Simulation summary

At the r2SCAN shifted to the HSE06 gap level, orthorhombic NaCuTiO3 in Pnma shows a long-wavelength index of refraction of 2.16, a clamped-ion dielectric permittivity ε(∞) of 4.65, an index of refraction n for 589 nm light of 2.27, an optical birefringence (λ → ∞) of 0.215, a Δn(589 nm) of 0.277 and an Abbe coefficient of 13. At the r2SCAN shifted to the HSE06 gap level, orthorhombic Ag2HgF4 in Imma shows a long-wavelength index of refraction of 1.78, a clamped-ion dielectric permittivity ε(∞) of 3.16, an index of refraction n for 589 nm light of 1.89, an optical birefringence (λ → ∞) of 0.075, a Δn(589 nm) of 0.112 and a threshold energy for direct absorption of 1 per micrometer of 2.29 eV. At the r2SCAN level, Ba2Au2In in C2/c shows an unscreened free-carrier plasma energy ħω_p of 2.73 eV, a minimum unscreened plasma energy over polarizations of 2.48 eV, an energy of the lowest plasmon mode of 7.47 eV, a −ε′/ε″ (633 nm) of 0.58, a fraction of incident sunlight absorbed by an opaque specimen of 40 % and a T_vis of a 10 nm film of 38 %. At the r2SCAN level, orthorhombic Y3Au4Sn2Si2 in Immm shows a reflectance at 450 nm of 50 %, a reflectance at 550 nm of 52 %, a reflectance at 633 nm of 54 % and a reflectance at 650 nm of 54 %.